DFT results

phosphosilicate glass (PSG) with P:Si = 1:8 (Si32P4O74 model), reaction P=O + H2O → P(OH)-OH of one molecule with one P=O bond, at one 1.46 Å bond picked as typical, with the attacked P bonded to 4 O, and the double bond's O to 1 P, in the product
functional: r2SCAN+rVV10
remark: the glass is a bond-switching model
net atomic charge on the attacked P (Bader): 3.77 e
double-bond O Bader charge: -1.38 e
AIM charge on the oxygen atom from the reactant molecule: -1.41 e
atoms-in-molecules (AIM) net charge of the transferred hydrogen: 0.62 e